Simulation summary

We ran r²SCAN on a freestanding [010]-oriented nanowire, 0.49 nm in diameter, of orthorhombic AlCu3 [Pmmn, #59] (repeat unit Al2Cu6 (8 atoms), axes chosen so that a is shorter than b) (remark: not checked against measurements; magnetic here, unlike the bulk, perhaps spuriously) and found that its excess energy with respect to bulk at 0 K is 1.119 eV atom⁻¹ and its (E − E_bulk)/A at 0 K (A the nominal surface area) is 1.82 J/m^2.
We ran PBEsol on rescaled r2SCAN geometries on a freestanding 0.42-nm-thick (110)-oriented thin film of cubic Al2Pt [Fm-3m, #225] (2-atomic-layer-thick film) (remark: not checked against measurements) and found that its excess energy with respect to bulk at 0 K is 0.802 eV atom⁻¹ and its (E − E_bulk)/A at 0 K (A the nominal surface area) is 1.57 J/m^2.
When a free-standing 2.32 nm thick (0001) film of VSi2 [P6222] (11 atomic layers) is calculated with RPBE on rescaled r2SCAN geometries (remark: not checked against measurements), the excess energy with respect to bulk at 0 K is 0.133 eV atom⁻¹ and the (E − E_bulk)/A at 0 K (A the nominal surface area) is 1.93 J/m^2.
When a freestanding [110]-oriented nanowire, 1.58 nm in diameter, of tetragonal NbP [I4_1md, #109] (wire stoichiometry Nb29P29, 58 atoms in the 1D unit cell) is calculated with r²SCAN (remark: not checked against measurements; partly reconstructed from the ideal cut; magnetic here, unlike the bulk, perhaps spuriously), the excess energy with respect to bulk at 0 K is 0.568 eV atom⁻¹ and the (E − E_bulk)/A at 0 K (A the nominal surface area) is 2.24 J/m^2.
When a freestanding [10-10]-oriented nanowire, 0.74 nm in diameter, of trigonal Al3Ni2 [P-3m1, #164] (wire stoichiometry Al14Ni8, 22 atoms in the 1D unit cell) is calculated with RPBE on rescaled r2SCAN geometries (remark: not checked against measurements; partly reconstructed from the ideal cut; a lower structure may have been missed), the formation energy per atom relative to the bulk compound at 0 K (chemical potential of excess atoms taken from aluminum metal) is 0.735 eV atom⁻¹ and the excess energy per unit nominal surface area at 0 K with metallic aluminum as the reference for surplus atoms is 1.56 J/m^2.
We ran r²SCAN on a freestanding [100]-oriented nanowire, 2.04 nm in diameter, of tetragonal WSi2 [I4/mmm, #139] (wire stoichiometry W26Si52, 78 atoms in the 1D unit cell) (remark: not checked against measurements; magnetic here, unlike the bulk, perhaps spuriously) and found that its excess energy with respect to bulk at 0 K is 0.461 eV atom⁻¹ and its (E − E_bulk)/A at 0 K (A the nominal surface area) is 2.80 J/m^2.
We ran RPBE on rescaled r2SCAN geometries on a freestanding 0.65-nm-thick (111)-oriented thin film of cubic HfN [Fm-3m, #225] (atomic layers: 5, termination: Hf on both faces) (remark: not checked against measurements) and found that its formation energy per atom relative to the bulk compound at 0 K (chemical potential of excess atoms taken from hafnium metal) is 0.428 eV atom⁻¹ and its excess energy per unit nominal surface area at 0 K with metallic hafnium as the reference for surplus atoms is 1.91 J/m^2.
We ran PBEsol on rescaled r2SCAN geometries on a freestanding [10-10]-oriented nanowire, 0.44 nm in diameter, of trigonal Ta2N [P-3m1, #164] (wire stoichiometry Ta4N2, 6 atoms in the 1D unit cell) (remark: not checked against measurements) and found that its excess energy with respect to bulk at 0 K is 2.478 eV atom⁻¹ and its (E − E_bulk)/A at 0 K (A the nominal surface area) is 3.28 J/m^2.
We ran PBEsol on rescaled r2SCAN geometries on a freestanding 1.88-nm-thick (001)-oriented thin film of orthorhombic IrSi [Pnma, #62] (atomic layers: 24, termination: Si on Ir (both surfaces), as-cut outer layer spacing: 0.89 Å) (remark: not checked against measurements) and found that its excess energy with respect to bulk at 0 K is 0.231 eV atom⁻¹ and its (E − E_bulk)/A at 0 K (A the nominal surface area) is 2.48 J/m^2.
We ran r²SCAN on a freestanding 0.43-nm-thick (111)-oriented thin film of cubic AlRh [Pm-3m, #221] (atomic layers: 5, termination: Al on both faces) (remark: not checked against measurements) and found that its formation energy per atom relative to the bulk compound at 0 K (chemical potential of excess atoms taken from aluminum metal) is 0.669 eV atom⁻¹ and its excess energy per unit nominal surface area at 0 K with metallic aluminum as the reference for surplus atoms is 1.75 J/m^2.
When a freestanding [001]-oriented nanowire, 0.63 nm in diameter, of tetragonal Pt2Si [I4/mmm, #139] (wire stoichiometry Pt8Si4, 12 atoms in the 1D unit cell) is calculated with RPBE on rescaled r2SCAN geometries (remark: not checked against measurements), the excess energy with respect to bulk at 0 K is 0.923 eV atom⁻¹ and the (E − E_bulk)/A at 0 K (A the nominal surface area) is 1.47 J/m^2.
When a freestanding 0.66-nm-thick (101)-oriented thin film of tetragonal Al3Ru2 [I4/mmm, #139] (11-atomic-layer slab with two Al-terminated surfaces, each cleaved 0.58 Å above the underlying Al layer) is calculated with PBEsol on rescaled r2SCAN geometries (remark: not checked against measurements), the formation energy per atom relative to the bulk compound at 0 K (chemical potential of excess atoms taken from aluminum metal) is 0.467 eV atom⁻¹ and the excess energy per unit nominal surface area at 0 K with metallic aluminum as the reference for surplus atoms is 1.84 J/m^2.